Computed values

a-SiO2 (4.1 OH/nm²), bis(cyclopentadienyl)dimethylhafnium adsorbed on a full inhibitor layer of trimethoxy(propyl)silane (bound by Si(nPr)(OMe)3 + H* → SiC5H13O2* + CH4O; 2.8 per nm²), surface cell area 1.45 nm², p = 10 Pa; transition-state theory on HSE06-D3(BJ)//r2SCAN+rVV10 (remark: not checked against measurements; one patch of a glass that a learned potential made; the slab has a lower form; with estimated vibrations); log₁₀ of the equilibrium fractional surface coverage of the undissociated molecule at 250 °C, reactions excluded -8.6
amorphous Si3N4 with 4.3×10¹⁴ cm⁻² NH2 and 4.3×10¹⁴ cm⁻² NH, MoO2Cl2 adsorbed on a full inhibitor layer of 2,2,6,6-tetramethyl-3,5-heptanedione (enol) (bound by Hthd + NH2* → C11H19O2* + NH3; 1.7 per nm²), less one molecule per cell,, surface cell area 1.16 nm², p = 10 Pa; transition-state theory on HSE06-D3(BJ)//r2SCAN+rVV10 (remark: not checked against measurements; one patch of a glass that a learned potential made; the reference layer relaxed to a lower form; the slab has a lower form; with estimated vibrations); log₁₀ of the equilibrium fractional surface coverage of the undissociated molecule at 400 °C, reactions excluded -3.1
bare tungsten(110), Mo(C6H6)2 adsorbed, surface cell area 1.13 nm², p = 10 Pa; transition-state theory on optB88-vdW//r2SCAN+rVV10 (remark: not checked against measurements; a structure isn't fully relaxed; crowded by its periodic images; the adsorbed molecule has a nearly broken bond); log₁₀ of the equilibrium fractional surface coverage of the undissociated molecule at 250 °C, reactions excluded 0.0
bare Ru(0001), HfCl4 adsorbed on a full inhibitor layer of bis(dimethylamino)dimethylsilane (bound by SiMe2(NMe2)2 → SiC6H17N2* + ½ H2; 1.9 per nm²), 1.57 nm² cell, gas at 10 Pa; transition-state theory on rev-vdW-DF2//r2SCAN+rVV10 (remark: not checked against measurements; with estimated vibrations); log₁₀ of the equilibrium fractional surface coverage of the undissociated molecule at 250 °C, reactions excluded -8.0
a-Al2O3 (7.2 OH/nm²), MoCl5 adsorbed on a full inhibitor layer of 1,2,4-triazole (bound by triazole + OH* → C2H2N3* + H2O; 2.7 per nm²), surface cell area 1.11 nm², p = 10 Pa; transition-state theory on rev-vdW-DF2//r2SCAN+rVV10 (remark: not checked against measurements; one patch of a glass that a learned potential made; the slab has a lower form; with estimated vibrations); log₁₀ of the equilibrium fractional surface coverage of the undissociated molecule at 400 °C, reactions excluded -2.3
bare copper(111), (dimethylamino)dimethyl(3,3,3-trifluoropropyl)silane adsorbed, surface cell area 0.88 nm², p = 10 Pa; transition-state theory on r2SCAN+rVV10 (remark: crowded by its periodic images); log₁₀ of the equilibrium fractional surface coverage of the undissociated molecule at 250 °C, reactions excluded -4.8
hydroxylated monoclinic ZrO2 (-111) surface with a bridging OH density of 4.5 nm⁻², tetrakis(dimethylamido)hafnium adsorbed on a full inhibitor layer of bis(dimethylamino)dimethylsilane (bound by SiMe2(NMe2)2 + H* → SiC4H12N* + C2H7N; 2.3 per nm²), surface cell area 1.33 nm², p = 10 Pa; transition-state theory on r2SCAN+rVV10 (remark: not checked against measurements; the reference layer relaxed to a lower form; with estimated vibrations); log₁₀ of the equilibrium fractional surface coverage of the undissociated molecule at 250 °C, reactions excluded -10.6
bare molybdenum(110), bis(ethylbenzene)molybdenum adsorbed on a full inhibitor layer of pyridine (bound by pyridine → C5H4N* + ½ H2; 4.6 per nm²), less one molecule per cell,, surface cell area 1.54 nm², p = 10 Pa; transition-state theory on r2SCAN+rVV10 (remark: not checked against measurements; a structure isn't fully relaxed; with estimated vibrations); log₁₀ of the equilibrium fractional surface coverage of the undissociated molecule at 250 °C, reactions excluded -8.6
bare cobalt(0001), MoCl5 adsorbed on a full inhibitor layer of acetylacetone (enol) (bound by Hacac → C5H7O2* + ½ H2; 2.7 per nm²), surface cell area 1.47 nm², p = 10 Pa; transition-state theory on r2SCAN+rVV10 (remark: not checked against measurements; each molecule is taken to wait as the bound ion; the adsorbed precursor is ionized, so this holds only at about one per cell; the inhibitors move aside, over an unknown barrier; with estimated vibrations); log₁₀ of the equilibrium fractional surface coverage of the undissociated molecule at 400 °C, reactions excluded 0.0
AlN(0001) with 3/4 ML NH2 and 1/4 ML NH3 on the top-layer Al atoms, methoxo(methyl)bis(methylcyclopentadienyl)hafnium adsorbed, surface cell area 1.00 nm², p = 10 Pa; transition-state theory on ωB97M-V//r2SCAN+rVV10 (remark: not checked against measurements; the polar slab has an unscreened field); log₁₀ of the equilibrium fractional surface coverage of the undissociated molecule at 250 °C, reactions excluded -6.0
bare C54 TiSi2(001) surface, HfCl4 adsorbed on a full inhibitor layer of (dimethylamino)trimethylsilane (bound by SiMe3(NMe2) → SiC3H9* + C2H6N*; 1.3 per nm²), surface cell area 1.57 nm², p = 10 Pa; transition-state theory on optB88-vdW//r2SCAN+rVV10 (remark: not checked against measurements; it binds more strongly between the inhibitors; the slab has a lower form; with estimated vibrations); log₁₀ of the equilibrium fractional surface coverage of the undissociated molecule at 250 °C, reactions excluded -8.1
bare TiN(100), H2O adsorbed on a full inhibitor layer of 3-hexyne (bound by hexyne → C6H9* + ½ H2; 2.8 per nm²), 1.78 nm² cell, gas at 10 Pa; transition-state theory on optB88-vdW//r2SCAN+rVV10 (remark: r2SCAN+rVV10 missed its lab check on layers' densities and losses); log₁₀ of the equilibrium fractional surface coverage of the undissociated molecule at 250 °C, reactions excluded -2.9